First-principles data

## amorphous Ga-Zn-O with Ga:Zn = 1:1, O atom (neighbours Ga at 1.81 Å (which has 4 O), Ga at 1.81 Å (4 O), Zn at 2.07 Å (4 O); 3.29 Å from the defect) at an O vacancy (charge +2; the missing O was bonded to 2 Ga and 1 Zn; nearest metals Ga at 1.6 Å, Ga at 2.0 Å, Zn at 2.0 Å, Zn at 3.0 Å and Zn at 3.4 Å), 1 eV smearing, energy calibration from the experimental ZnO peak position
LAK with a full core hole on r2SCAN geometries results
remark: not checked against measurements; a learned potential made the glass; includes a lasting rearrangement of the glass
absolute height of the 1st of 2 peaks in the oxygen K-edge absorption spectrum: 1.11 Mb
σ_abs at O K-edge peak 2 of 2: 0.42 Mb

## Hf₀.₅Zr₀.₅O₂:La (Pca2₁, 12.5% cation-site substitution, 3.12% of O sites vacant for charge balance), coherent with the (001) plane of the polar phase at -2% biaxial strain, in its own most stable orientation, one SQS supercell (Hf₁₄Zr₁₄La₄O₆₂)
r2SCAN+rVV10 results
remark: not checked against measurements
theoretical bandgap (counting any defect levels): 4.30 eV

## LaAlO₃ with an amorphous structure, reaction Al-O + H2S → Al-SH + H-O of one molecule with one Al-O bond, at one 1.73 Å bond chosen for a low-energy saddle point, where the Al under attack has 4 O neighbours and the leaving O has 2 Al and 1 La, its other bonds lying at 114° and 138° to this one
rev-vdW-DF2 on r2SCAN+rVV10 geometries results
remark: barely checked against measurements; a learned potential made the glass; other bonds change too; probably about 0.2 eV too low, to judge by coupled cluster on molecules; the search is unsure in glasses with a metal; the attacked bond doesn't fully break
E_a (from the molecule's lowest state next to the bond): 0.06 eV

## β-Ga2O3 (C2/m), Fe on Ga's site next to Mg on Ga's site, charge -1, spin 5/2, on the Ga site with 6 O at a mean 2.00 Å and the Ga site with 6 O at a mean 2.00 Å, about C1 symmetry, nucleus: Ga with 4 O at 1.81 to 1.87 Å, 3.26 Å from the atom with the most spin
r2SCAN on HSE06 geometries results
⁶⁹Ga quadrupolar coupling constant C_Q: -16.8 MHz
N↑ − N↓ in the atom's Voronoi cell: 0.011 electrons